Computed values

amorphous SiO2 on amorphous InGaZnO4, Zn atom (bonded to 3 O at 1.86 to 2.25 Å, 1 Zn at 2.59 Å and 1 Ga at 2.79 Å; 1.7 Å from the defect's centre; 0.8 Å into the amorphous InGaZnO4 from the interface) at an O vacancy (charge 0; 2.2 Å into the amorphous InGaZnO4 from the interface) in a stack by HSE06 (remark: one small model of the interface) => ground-state IAO charge of Zn 1.37 e